Simulation summary

crystal & symmetry & theory & remark & E$_{f}$ [eV per atom] \\
\hline
HfTaZr6Si8 & Pm & rVV10 & doubtful: it includes the strain energy of another functional's geometry & -0.73 \\